First-principles data

## La6As2P3S (space group C2/m), neutral As-on-P antisite (site 2 of 2), 36-atom cell, from the pure elements
DFT-PBEsol results
formation enthalpy: 0.1 eV

## ZrTiNi₂Ge₂ (space group R3m)
MACE-MPA-0 (machine-learned potential) results
remark: without LO-TO splitting
highest-frequency Γ mode without LO–TO splitting: 256 cm-1

## HfZrS₂Te₂ (space group P2/m)
HSEsol results
calculated energy band gap: 0.0 eV

## Cs₄AuHCl₂ (space group P2/m), I substituting for Cl (ICl) (site 1 of 2), substituted fraction x = 1/8
SevenNet-l3i5+D3(BJ) (machine-learned potential) results
energy of substitution: 0.6 eV

## ordered Mg₀.₂₅Zn₀.₇₅S (space group Cm), Ga substituting for Zn (GaZn) (site 1 of 3), substituted fraction x = 1/12
DFT (r2SCAN) results
remark: doubtful: the moment doesn't fit the electron count, so bands are partly filled on this k-mesh
net μ_spin per cell: 0.778 Bohr magnetons
highest spin moment of any atom: 0.213 Bohr magnetons

## TaNbAl2F10 (space group C2/m)
DFT (r2SCAN) results
remark: doubtful: the cell and its end members may not have kept one structure
excess enthalpy over a mechanical mixture of Immm NbAlF₅ and Immm TaAlF₅: 15.37 meV atom⁻¹

## RbInBiH (space group R3m), neutral Bi vacancy, 32-atom cell, from the pure elements
DFT (LDA) results
remark: doubtful: it includes the strain energy of another functional's geometry
formation enthalpy: 2.2 eV

## Hf₇PdN₈ (space group P1), mid pair
DFT-PBEsol results
remark: doubtful: a label or description may not fit the structure that was computed
density of states N(E) averaged over approximately EF ± 0.4 eV: 0.234 states/eV per atom
pair interaction energy (negative = attractive): -0.481 eV

## Au₃Ag₇Al (space group P3), neutral Au vacancy (VAu), 33-atom host supercell, chemical potentials taken from the elemental phases
AM05 results
remark: doubtful: it includes the strain energy of another functional's geometry
formation enthalpy: 1.3 eV

## Mn₃WO₆ (space group R3), neutral Mn vacancy (VMn) (site 2 of 3), cell size N_atoms = 40
r2SCAN+rVV10 results
calculated largest spacing between adjacent energy levels near the Fermi level: 1.439 eV
calculated HOMO-LUMO gap: 1.439 eV

## V6SiC3 (space group P21/m), neutral V-on-Si antisite, 40-atom cell
DFT-PBEsol results
density of states N(E) averaged over approximately EF ± 0.4 eV: 0.653 states/eV per atom

## Au₃InGaSb, thin (100)-oriented layer, thickness: approx. 8 Å, indexing: ordered cell, substitution: Pb for outermost In
DFT-PBEsol results
electron work function: 3.8 eV

## CrIr₃ (space group Pm3̄m), Pt substituting for Cr (PtCr), 25% Pt doping
WC results
density of states N(E) averaged over approximately EF ± 0.4 eV: 0.911 states/eV per atom
spin polarization ratio near the Fermi energy: 11.99 %
net μ_spin per cell: 2.568 Bohr magnetons
highest spin moment of any atom: 1.329 Bohr magnetons

## half-Heusler TbPtSb(110) surface, film thickness 4.6 Å
DFT (r2SCAN) results
remark: doubtful: the cell isn't fully relaxed
surface formation energy: 1.3 J/m^2

## TiRh5Zn2 (space group I4/mmm), (100) surface, 9.8 Å film
DFT (r2SCAN) results
density of states N(E) averaged over approximately EF ± 0.2 eV: 0.737 states/eV per atom

## Co₂NiCu₂(110) surface (space group I4mm), film thickness 6.9 Å
HISS results
remark: doubtful: it includes the strain energy of another functional's geometry
surface formation energy: 1.1 J/m^2